Computed values

crystal; system; method; work function [eV]
Hf2TaSe6; sheet, +3.2% biaxial strain in its plane; DFT-LDA; 5.22